{"compound": "monoclinic ordered W0.25Mo0.75Se0.25Te1.75", "space_group": "Pm, monoclinic", "system": "ε_biax = +1.6% in the (001) plane", "method": "vdW-DF2", "calculated electronic band gap [eV]": 0.00}
{"compound": "HfZrGe2O8", "space_group": "I-4", "system": "on the lattice of HfZrSi2O8", "method": "PBEsol+U", "calculated electronic band gap [eV]": 4.15}
{"compound": "indium monoselenide (InSe)", "system": "two-dimensional (2D) nanosheet, ε = +4% along the shortest lattice translation, zero transverse strain", "method": "LDA (VWN)", "calculated electronic band gap [eV]": 1.33}
{"compound": "Y3AsSe3", "space_group": "R3m", "method": "PBEsol", "calculated electronic band gap [eV]": 0.00}